First-principles data

Calculations on tetragonal RuPdZnPb intermetallic in P4mm with rev-vdW-DF2 (remark: doubtful: it includes the strain energy of another functional's geometry) yield a formation energy of 0.2 eV/atom.
Calculations on a sheet of Zr2WTiSe8 in P2/m (1 layer) with rev-vdW-DF2 yield a formation energy of -0.9 eV/atom.
With DFT-LDA, we obtain for trigonal CGe3 in P3m1 a formation energy of 0.6 eV/atom.
With AM05, we obtain for orthorhombic zirconium silicide (ZrSi2) in Cmcm (remark: doubtful: it includes the strain energy of another functional's geometry) a formation energy of -0.8 eV/atom. When it is measured, the formation enthalpy is -159 kJ/mol, or -0.549 eV/atom (C49, 298 K).
With DFT-LDA, we obtain for hexagonal titanium cobalt germanide (TiCo6Ge6) in P6/mmm (remark: doubtful: it includes the strain energy of another functional's geometry) a formation energy of -0.4 eV/atom.
With DFT (r2SCAN), we obtain for orthorhombic O6SbSr2V in Amm2 (remark: doubtful: it includes the strain energy of another functional's geometry) a formation energy of -2.5 eV/atom.
With PET-MAD-S 1.6 (machine-learned potential), we obtain for orthorhombic BIn2N3 in Cmc21 a formation energy of -0.3 eV/atom.
With SevenNet-0 (machine-learned potential), we obtain for tetragonal Au3CuIn2 intermetallic in P4mm a formation energy of -0.1 eV/atom.